Q: What does r²SCAN+U+rVV10 give for PbMn₅Br₁₂ (lead manganese bromide) (C2/m)?
A: The lead 6s occupation number per atom is 2.0, the mean energy of the filled lead 6s states measured from the valence band edge is -6.42 eV, the lead 6p occupation number per atom is 1.4, the manganese 3d occupation number per atom is 5.2, the mean energy of the filled manganese 3d states measured from the valence band edge is -3.34 eV and the bromine 4p occupation number per atom is 5.5.

Q: What does r2SCAN give for Cu3Au-type Pt₃In?
A: The single-crystal elastic constant C11 is 285 GPa, the single-crystal elastic constant C12 is 187 GPa and the single-crystal elastic constant C44 is 83.6 GPa.